{"formula": "Si3 Sn1", "sg": "P3m1, no. 156", "case": "neutral silicon monovacancy (site 5 of 9), 48-atom cell", "xc": "r²SCAN", "avg. 1NN radial relaxation around the defect (+ outward, − inward) [angstrom]": -0.585, "largest atomic shift in the host crystal [angstrom]": 2.165}
{"formula": "Ni2 Pt1 Zn3 Zr3", "sg": "P31m, no. 157", "case": "neutral zirconium monovacancy, 27-atom cell", "xc": "r²SCAN", "avg. 1NN radial relaxation around the defect (+ outward, − inward) [angstrom]": -0.155, "largest atomic shift in the host crystal [angstrom]": 2.264}
{"formula": "Ag1 Cu1 Ir1 Mg3 Y3", "sg": "P3, no. 143", "case": "neutral antisite iridium on the magnesium sublattice, 27-atom cell", "xc": "r²SCAN", "avg. 1NN radial relaxation around the defect (+ outward, − inward) [angstrom]": -0.086, "largest atomic shift in the host crystal [angstrom]": 0.238}
{"formula": "Hg3 Se2 Te3 Zn2", "sg": "Cm, no. 8", "case": "neutral antisite mercury on the zinc sublattice (next to 2 Se and 2 Te), 30-atom cell", "xc": "r²SCAN", "avg. 1NN radial relaxation around the defect (+ outward, − inward) [angstrom]": 0.171, "largest atomic shift in the host crystal [angstrom]": 0.182}
{"formula": "Au7 Bi1", "sg": "Fm3̄m, no. 225", "case": "neutral antisite gold on the bismuth sublattice, 32-atom cell", "xc": "r²SCAN", "avg. 1NN radial relaxation around the defect (+ outward, − inward) [angstrom]": -0.072, "largest atomic shift in the host crystal [angstrom]": 0.072}
{"formula": "Ag1 Pt3 Zn2", "sg": "P4/mmm, no. 123", "case": "neutral antisite silver on the platinum sublattice (next to 4 Pt and 8 Zn), 24-atom cell", "xc": "r²SCAN", "avg. 1NN radial relaxation around the defect (+ outward, − inward) [angstrom]": 0.037, "largest atomic shift in the host crystal [angstrom]": 0.055}
{"formula": "C1 Hf2 Se1", "sg": "P6₃/mmc, no. 194", "case": "neutral hafnium monovacancy, 32-atom cell", "xc": "r²SCAN", "avg. 1NN radial relaxation around the defect (+ outward, − inward) [angstrom]": 0.115, "largest atomic shift in the host crystal [angstrom]": 0.115}
{"formula": "Al3 Ir1 Pd2 Y3", "sg": "P31m, no. 157", "case": "neutral antisite yttrium on the aluminum sublattice, 27-atom cell", "xc": "r²SCAN", "avg. 1NN radial relaxation around the defect (+ outward, − inward) [angstrom]": 0.076, "largest atomic shift in the host crystal [angstrom]": 0.175}
{"formula": "Pb4 S3 Se1", "sg": "P2/m, no. 10", "case": "neutral sulfur monovacancy (site 2 of 3), 32-atom cell", "xc": "r2SCAN+rVV10", "avg. 1NN radial relaxation around the defect (+ outward, − inward) [angstrom]": -0.076, "largest atomic shift in the host crystal [angstrom]": 0.220}
{"formula": "Mn6 N1", "sg": "C2/m, no. 12", "case": "neutral antisite manganese on the nitrogen sublattice, 28-atom cell", "xc": "r²SCAN", "avg. 1NN radial relaxation around the defect (+ outward, − inward) [angstrom]": 0.094, "largest atomic shift in the host crystal [angstrom]": 0.892}
{"formula": "Al11 Ti5", "sg": "P4mm, no. 99", "case": "neutral antisite titanium on the aluminum sublattice (site 1 of 7), 32-atom cell", "xc": "r²SCAN", "avg. 1NN radial relaxation around the defect (+ outward, − inward) [angstrom]": -0.002, "largest atomic shift in the host crystal [angstrom]": 0.031}
{"formula": "Na2MgAlF7", "sg": "Imma", "case": "neutral F vacancy (next to 2 Mg), 44-atom cell", "xc": "HSE06", "avg. 1NN radial relaxation around the defect (+ outward, − inward) [angstrom]": -0.010, "largest atomic shift in the host crystal [angstrom]": 0.191}
{"formula": "As3 B1 In2", "sg": "P3m1, no. 156", "case": "neutral arsenic monovacancy (site 1 of 6), 48-atom cell", "xc": "r²SCAN", "avg. 1NN radial relaxation around the defect (+ outward, − inward) [angstrom]": -0.290, "largest atomic shift in the host crystal [angstrom]": 0.603}
{"formula": "Cd4 S1 Se3", "sg": "Pm, no. 6", "case": "neutral selenium monovacancy (site 6 of 6), 32-atom cell", "xc": "HSE06", "avg. 1NN radial relaxation around the defect (+ outward, − inward) [angstrom]": -0.252, "largest atomic shift in the host crystal [angstrom]": 0.714}
{"formula": "palladium ditelluride", "sg": "Pnma, no. 62", "case": "neutral palladium monovacancy, 24-atom cell", "xc": "r²SCAN", "avg. 1NN radial relaxation around the defect (+ outward, − inward) [angstrom]": -0.012, "largest atomic shift in the host crystal [angstrom]": 0.116}
{"formula": "Co5Ni2Al7", "sg": "C2/m", "case": "neutral Ni-on-Al antisite (next to 6 Al, 6 Co and 2 Ni), 28-atom cell", "xc": "r²SCAN", "remark": "doubtful: a label or description may not fit the structure that was computed", "avg. 1NN radial relaxation around the defect (+ outward, − inward) [angstrom]": -0.015}
{"formula": "K1 S5 Ta1", "sg": "P2₁/c, no. 14", "case": "neutral potassium monovacancy (9-fold site), 56-atom cell", "xc": "r²SCAN", "avg. 1NN radial relaxation around the defect (+ outward, − inward) [angstrom]": -0.021, "largest atomic shift in the host crystal [angstrom]": 0.173}
{"formula": "O1 Ti1 Zr3", "sg": "Pm3̄m, no. 221", "case": "neutral oxygen monovacancy, 35-atom cell", "xc": "r²SCAN", "avg. 1NN radial relaxation around the defect (+ outward, − inward) [angstrom]": -0.023, "largest atomic shift in the host crystal [angstrom]": 0.023}
{"formula": "MgAl10O16", "sg": "R3m", "case": "neutral Mg-on-Al antisite (site 3 of 6), 27-atom cell", "xc": "r²SCAN", "avg. 1NN radial relaxation around the defect (+ outward, − inward) [angstrom]": 0.103, "largest atomic shift in the host crystal [angstrom]": 0.153}
{"formula": "Se3 Te1 W2", "sg": "Pmm2, no. 25", "case": "neutral tungsten monovacancy (site 4 of 4), 24-atom cell", "xc": "r2SCAN+rVV10", "avg. 1NN radial relaxation around the defect (+ outward, − inward) [angstrom]": 0.009, "largest atomic shift in the host crystal [angstrom]": 0.252}
{"formula": "Ba1 Mg6 Zn4", "sg": "P6̄m2, no. 187", "case": "neutral zinc monovacancy (8-fold site), 33-atom cell", "xc": "r²SCAN", "avg. 1NN radial relaxation around the defect (+ outward, − inward) [angstrom]": 0.022, "largest atomic shift in the host crystal [angstrom]": 0.126}
{"formula": "Hf4TiS4Se6", "sg": "P3m1", "case": "neutral Hf vacancy (site 4 of 4), 45-atom cell", "xc": "r2SCAN+D3(BJ)", "avg. 1NN radial relaxation around the defect (+ outward, − inward) [angstrom]": 0.421, "largest atomic shift in the host crystal [angstrom]": 0.860}
{"formula": "Ga4 In3 P7", "sg": "R3m, no. 160", "case": "neutral antisite gallium on the phosphorus sublattice (site 7 of 7), 42-atom cell", "xc": "r²SCAN", "avg. 1NN radial relaxation around the defect (+ outward, − inward) [angstrom]": 0.043, "largest atomic shift in the host crystal [angstrom]": 0.070}
{"formula": "Al2 Cu4 Ni1 Ti1", "sg": "Pmmm, no. 47", "case": "neutral antisite nickel on the titanium sublattice, 32-atom cell", "xc": "r²SCAN", "avg. 1NN radial relaxation around the defect (+ outward, − inward) [angstrom]": -0.033, "largest atomic shift in the host crystal [angstrom]": 0.182}
{"formula": "CaPdAlSi2", "sg": "I-4m2", "case": "neutral Si vacancy, 45-atom cell", "xc": "r²SCAN", "avg. 1NN radial relaxation around the defect (+ outward, − inward) [angstrom]": -0.167, "largest atomic shift in the host crystal [angstrom]": 0.491}
{"formula": "Cd2 Hg1 S5 Zn2", "sg": "Cm, no. 8", "case": "neutral zinc monovacancy (site 1 of 2), 30-atom cell", "xc": "r²SCAN", "avg. 1NN radial relaxation around the defect (+ outward, − inward) [angstrom]": -0.014, "largest atomic shift in the host crystal [angstrom]": 0.162}
{"formula": "Al1 Mg4 Nb1 O8", "sg": "F4̄3m, no. 216", "case": "neutral aluminum monovacancy, 56-atom cell", "xc": "r²SCAN", "avg. 1NN radial relaxation around the defect (+ outward, − inward) [angstrom]": 0.248, "largest atomic shift in the host crystal [angstrom]": 0.248}
{"formula": "PbSnSeTe", "sg": "Pmm2", "case": "neutral Sn vacancy (next to 4 Se and 2 Te), 32-atom cell", "xc": "r²SCAN", "avg. 1NN radial relaxation around the defect (+ outward, − inward) [angstrom]": 0.131, "largest atomic shift in the host crystal [angstrom]": 0.314}
{"formula": "Al1 Nb1 Pd5", "sg": "P4/mmm, no. 123", "case": "neutral aluminum monovacancy, 28-atom cell", "xc": "r²SCAN", "avg. 1NN radial relaxation around the defect (+ outward, − inward) [angstrom]": -0.034, "largest atomic shift in the host crystal [angstrom]": 0.039}
{"formula": "HgGeTe", "sg": "P3m1", "case": "neutral Hg vacancy, 27-atom cell", "xc": "r²SCAN", "avg. 1NN radial relaxation around the defect (+ outward, − inward) [angstrom]": 0.049, "largest atomic shift in the host crystal [angstrom]": 0.096}
{"formula": "Gd3Cu3Sb4", "sg": "I-43d", "case": "neutral Sb-on-Cu antisite, 40-atom cell", "xc": "PBEsol", "avg. 1NN radial relaxation around the defect (+ outward, − inward) [angstrom]": 0.202, "largest atomic shift in the host crystal [angstrom]": 0.312}
{"formula": "K3HfNb2O9", "sg": "P-3m1", "case": "neutral Hf-on-Nb antisite, 30-atom cell", "xc": "r²SCAN", "avg. 1NN radial relaxation around the defect (+ outward, − inward) [angstrom]": 0.060, "largest atomic shift in the host crystal [angstrom]": 0.067}